First-principles data

Task: estimate the HSE06 result for Cu substituting for Au (site 2 of 2) in Sr5Au2Ag [Fmmm] (1 in 8).
Answer: density of electronic states g(E) within roughly 0.4 eV on either side of the Fermi level 0.534 states/eV per atom

Task: estimate the GGA-PBEsol result for a Li dopant on a Pd site (Li<sub>Pd</sub>) in SrRhPdP<sub>2</sub> [I-4m2] (1 of 5 replaced).
Answer: density of electronic states g(E) within roughly 0.4 eV on either side of the Fermi level 0.551 states/eV per atom

Task: estimate the GGA-PBEsol result for a neutral vacancy on the Sb sublattice (V<sub>Sb</sub>) in Pd<sub>2</sub>AuSnSb [P3m1] (cell size N<sub>atoms</sub> = 30).
Answer: density of electronic states g(E) within roughly 0.4 eV on either side of the Fermi level 0.384 states/eV per atom

Task: estimate the HSE03 result for MnNi3 [P63/mmc] (remark: doubtful: the cells may be in different spin or electronic states, so their differences needn't come from the stated change).
Answer: density of electronic states g(E) within roughly 0.4 eV on either side of the Fermi level 0.412 states/eV per atom, spin polarisation of the electronic states near the Fermi level -52.05 % and largest atomic spin magnetic moment 4.021 μ_B
In the lab, MnNi3 (Cu3Au type, ordered, Pm-3m) shows an ordered moment of 3.18 μB (for Mn, 298 K, neutron diffraction).

Task: estimate the MVS result for Hf<sub>2</sub>Se<sub>3</sub>Te [C2/m].
Answer: density of electronic states g(E) within roughly 0.4 eV on either side of the Fermi level 0.090 states/eV per atom

Task: estimate the HSE12s result for Hf<sub>3</sub>Ir<sub>2</sub>Au<sub>3</sub> [P-62m] (remark: doubtful).
Answer: density of electronic states g(E) within roughly 0.4 eV on either side of the Fermi level 0.376 states/eV per atom

Q: What does HSE06 give for a Si dopant on a Ga site (Si<sub>Ga</sub>) in PtAuGa<sub>2</sub> [P-3m1] (Si doping level: 5.56%)?
A: The density of electronic states g(E) within roughly 0.4 eV on either side of the Fermi level is 0.309 states/eV per atom.

Q: What does r²SCAN give for a Sr dopant on a La site (Sr<sub>La</sub>) (6-fold site) in La<sub>3</sub>Al<sub>2</sub> [P4/mbm] (1 of 18 replaced)?
A: The density of electronic states g(E) within roughly 0.4 eV on either side of the Fermi level is 1.105 states/eV per atom.

Task: estimate the HSE06 result for a neutral vacancy on the Ba sublattice (V<sub>Ba</sub>) in BaFeP [P4/nmm] (cell size N<sub>atoms</sub> = 24).
Answer: density of electronic states g(E) within roughly 0.4 eV on either side of the Fermi level 0.515 states/eV per atom

Task: estimate the r2SCAN+SOC result for TiMo<sub>3</sub>Se<sub>2</sub>Te<sub>6</sub> [P3m1].
Answer: density of electronic states g(E) within roughly 0.4 eV on either side of the Fermi level 0.237 states/eV per atom

Task: estimate the LDA result for Ta2Ni5 [Ibam].
Answer: density of electronic states g(E) within roughly 0.4 eV on either side of the Fermi level 0.849 states/eV per atom

Q: What does AM05 give for SnGeIn<sub>4</sub>Se<sub>8</sub> [R3m]?
A: The density of electronic states g(E) within roughly 0.4 eV on either side of the Fermi level is 0.264 states/eV per atom.

Q: What does r2SCAN+SOC give for a Mg dopant on an Ag site (Mg<sub>Ag</sub>) in AgZn<sub>7</sub>Ga<sub>4</sub> [P-3m1] (1 of 4 replaced)?
A: The density of electronic states g(E) within roughly 0.4 eV on either side of the Fermi level is 0.257 states/eV per atom.

Q: What does GGA-PBEsol give for Au<sub>8</sub>Cu<sub>4</sub>Bi [C2/m]?
A: The density of electronic states g(E) within roughly 0.4 eV on either side of the Fermi level is 0.365 states/eV per atom.

Q: What does HISS give for a Sn dopant on an In site (Sn<sub>In</sub>) in Mg<sub>3</sub>Au<sub>2</sub>In [Pmc2<sub>1</sub>] (1 of 4 replaced)?
A: The density of electronic states g(E) within roughly 0.4 eV on either side of the Fermi level is 0.225 states/eV per atom.

Q: What does r²SCAN give for an Ag dopant on a Mg site (Ag<sub>Mg</sub>) in MgPt<sub>5</sub>P [P4/mmm] (1 of 4 replaced)?
A: The density of electronic states g(E) within roughly 0.4 eV on either side of the Fermi level is 0.472 states/eV per atom.

Task: estimate the OFR2 result for an Au dopant on a Ru site (Au<sub>Ru</sub>) in pyrite-type RuO<sub>2</sub> (1 of 16 replaced).
Answer: density of electronic states g(E) within roughly 0.4 eV on either side of the Fermi level 0.506 states/eV per atom

Task: estimate the r²SCAN result for an In dopant on an Y site (In<sub>Y</sub>) in LaYSeS [R3m] (1 of 7 replaced).
Answer: density of electronic states g(E) within roughly 0.4 eV on either side of the Fermi level 0.436 states/eV per atom

Q: What does r²SCAN give for a neutral vacancy on the Pt sublattice (V<sub>Pt</sub>) in Pt<sub>2</sub>Pd<sub>7</sub> [P-62m] (cell size N<sub>atoms</sub> = 27)?
A: The density of electronic states g(E) within roughly 0.4 eV on either side of the Fermi level is 1.574 states/eV per atom.

Q: What does WC give for In<sub>2</sub>Te<sub>3</sub> [R-3c] (remark: doubtful)?
A: The density of electronic states g(E) within roughly 0.4 eV on either side of the Fermi level is 0.300 states/eV per atom.

Task: estimate the HSE06 result for Ti2W2C3 [R3m].
Answer: density of electronic states g(E) within roughly 0.4 eV on either side of the Fermi level 0.303 states/eV per atom

Q: What does r²SCAN give for Hf3Zr2TiGe3 [Amm2]?
A: The density of electronic states g(E) within roughly 0.4 eV on either side of the Fermi level is 0.557 states/eV per atom and the mixing enthalpy with respect to P-62m HfTiGe and P-62m HfZrGe is 10.93 meV per atom.

Q: What does r2SCAN+SOC give for neutral interstitial C (C<sub>i</sub>) in BaAu<sub>3</sub>Si [I4mm] (cell size N<sub>atoms</sub> = 25)?
A: The density of electronic states g(E) within roughly 0.4 eV on either side of the Fermi level is 0.388 states/eV per atom.

Q: What does MS0 give for Hf<sub>4</sub>S<sub>2</sub>Se<sub>5</sub>Te [P3m1]?
A: The density of electronic states g(E) within roughly 0.4 eV on either side of the Fermi level is 0.143 states/eV per atom.